Within r2SCAN meta-GGA, Ru in Fm-3m (under a constant hydrostatic tension of 2 GPa, in tension along [111], other stresses relaxed, stress and strain counted from the hydrostatic state) is found to have a true tensile stress at 1% strain of 5.78 GPa and a true tensile stress at 2.5% strain of 13.9 GPa. zirconia in Pca21, No. 29 (polar o-phase (b < c < a setting), uniaxial tensile stress along [100], lateral stresses relaxed) was studied in GGA-PBEsol, where its true tensile stress at 6.2% strain equals 11.9 GPa, its true tensile stress at 6.6% strain equals 11.5 GPa, its true tensile stress at 6.9% strain equals 10.1 GPa and its true tensile stress at 7.5% strain equals -0.12 GPa. Within GGA-PBEsol, molybdenum disilicide in P6222, No. 180 (C40 phase, under uniaxial tensile stress along [0001]) (remark: treated as a metal, though r2SCAN gives it a small gap; past the first instability in r2SCAN) is found to have a true tensile stress at 30% strain of 37.6 GPa and a true tensile stress at 32.5% strain of 37.0 GPa. titanium dioxide in P42/mnm, No. 136 (rutile-type structure, uniaxial tension along [110], other stresses relaxed) was studied in RPBE (remark: past the first instability in r2SCAN), where its true tensile stress at 15% strain equals 21.7 GPa and its true tensile stress at 17.5% strain equals 21.0 GPa.